Calculated properties

We ran r²SCAN on tetragonal PdPtRhCr (P4mm, #99) and found that its a is 2.714 Å, its unit-cell edge length c is 7.735 Å, its theoretical density is 13.30 g/cc and its mean distance to the closest neighbouring atom is 2.653 Å.